A Ga atom (bonded to 4 O; 3.06 Å from the defect) at an O vacancy (charge +2; the missing O was bonded to 1 Ga and 2 Zn; nearest metals Ga at 2.0 Å, Ga at 3.0 Å, Zn at 3.0 Å, Zn at 3.0 Å and Ga at 3.1 Å) in a-InGaZnO4 model prepared by cooling at 270 K/ps was studied in r²SCAN (remark: such values missed their lab check; a learned potential made the glass; includes a lasting rearrangement of the glass), where its quadrupole interaction constant C_Q of the ⁷¹Ga nucleus equals 25.6 MHz and its quadrupolar asymmetry equals 0.68.